Calculated properties

[r2SCAN with HSE06 band edges] ordered Hf0.25Ti0.75O2 (space group P-1), Hf on the Ti site, site multiplicity 2, Wyckoff letter i, coordinates 0.22, 0.28, 0.72 (remark: Its formation energy is below zero at every Fermi level, so either the crystal takes up this defect in bulk, or a competing phase that would limit it isn't listed): unpaired electrons (charge +2) = 0.00, unpaired electrons (charge +1) = 1, unpaired electrons (charge 0) = 0.00
[r2SCAN with HSE06 band edges] DyOF (space group R-3m), C on O's site (remark: further charges may be stable): unpaired electrons (charge +4) = 0.00, unpaired electrons (charge +2) = 2, unpaired electrons (charge +1) = 1, unpaired electrons (charge 0) = 2, unpaired electrons (charge -1) = 1, unpaired electrons (charge -2) = 0.00
[r2SCAN with HSE06 band edges] norsethite BaMg(CO3)2 (space group R-3c), Mg on the Ba site (remark: further charges may be stable): unpaired electrons (charge +1) = 1, unpaired electrons (charge 0) = 0.00
[r2SCAN with HSE06 band edges] Ga7BN8 (space group Cm), C on N's site, site 4b at 0.08 0.28 0.53: unpaired electrons (charge +3) = 0.00, unpaired electrons (charge +1) = 0.00, unpaired electrons (charge 0) = 1, unpaired electrons (charge -1) = 0.00
[r2SCAN with HSE06 band edges] Al3O3N (space group R-3m), N on the O site: unpaired electrons (charge +2) = 1, unpaired electrons (charge +1) = 0.00, unpaired electrons (charge 0) = 1, unpaired electrons (charge -1) = 0.00
[r2SCAN with HSE06 band edges] InSiO3 (space group P-31m), substitutional S on the O site (remark: further charges may be stable): unpaired electrons (charge +2) = 0.00, unpaired electrons (charge +1) = 1, unpaired electrons (charge 0) = 0.00, unpaired electrons (charge -2) = 0.00
[r2SCAN+rVV10 with HSE06 band edges] PdGeS3 (space group C2/m), substitutional F on the S site, site multiplicity 4, Wyckoff letter i, coordinates 0.13, 0, 0.97: unpaired electrons (charge +1) = 0.00, unpaired electrons (charge 0) = 1, unpaired electrons (charge -1) = 0.00
[r2SCAN with HSE06 band edges] 3C-AlN, Al interstitial (remark: further charges may be stable): unpaired electrons (charge +3) = 0.00, unpaired electrons (charge +2) = 1, unpaired electrons (charge +1) = 0.00
[r2SCAN with HSE06 band edges] Be2Sn2As3P (space group C2), P vacancy: unpaired electrons (charge +1) = 0.00, unpaired electrons (charge 0) = 1, unpaired electrons (charge -1) = 0.00
[r2SCAN with HSE06 band edges] BiIrSe (space group P213), N on Se's site: unpaired electrons (charge +3) = 0.00, unpaired electrons (charge +1) = 0.00, unpaired electrons (charge 0) = 1, unpaired electrons (charge -1) = 0.00
[r2SCAN+rVV10 with HSE06 band edges] ordered MgSe0.75S0.25 (space group Pmn2_1), substitutional N on the Se site, site 4b, x/a = 0.25, y/b = 0.33, z/c = 0.12: unpaired electrons (charge 0) = 1, unpaired electrons (charge -1) = 0.00
[r2SCAN with HSE06 band edges] zinc indium gallium oxide (ZnInGaO4) (space group Cmcm), substitutional Mg on the In site (remark: further charges may be stable): unpaired electrons (charge 0) = 1, unpaired electrons (charge -1) = 0.00
[r2SCAN with HSE06 band edges] lanthanum gallium tin oxide (La3Ga5SnO14) (space group P321), substitutional Mg on the Ga site, 3f site at (0.76, 0, 0.5) (remark: By its imaginary polar vibration the perfect crystal would distort at 0 K, and these numbers are for the undistorted form): unpaired electrons (charge +1) = 0.00, unpaired electrons (charge 0) = 1, unpaired electrons (charge -1) = 0.00
[r2SCAN with HSE06 band edges] ordered Ga0.125Al0.875N (space group Cm), N interstitial: unpaired electrons (charge +2) = 1, unpaired electrons (charge +1) = 2, unpaired electrons (charge 0) = 1, unpaired electrons (charge -1) = 0.00, unpaired electrons (charge -3) = 0.00
[r2SCAN with HSE06 band edges] ordered MgSe0.2S0.8 (space group I4/mmm), Se on the S site, Wyckoff position 4e at (0, 0, 0.1): unpaired electrons (charge +1) = 1, unpaired electrons (charge 0) = 0.00
[r2SCAN with HSE06 band edges] Ba4Nb2TeO12 (space group R3m), Te interstitial (remark: further charges may be stable): unpaired electrons (charge +6) = 0.00, unpaired electrons (charge +5) = 1, unpaired electrons (charge +4) = 0.00, unpaired electrons (charge +2) = 0.00, unpaired electrons (charge 0) = 0.00